Computed values

Compound; Space group; Case; Theory; Result
trigonal Ba2SeH2; No. 164; (10-11) slab, film thickness 17.3 Å; SCAN+rVV10; EA 0.67 eV
La2Ni3P4; P-4m2; neutral La vacancy, 36-atom cell; GAM; N(E) within ~0.4 eV of EF 0.530 states/eV per atom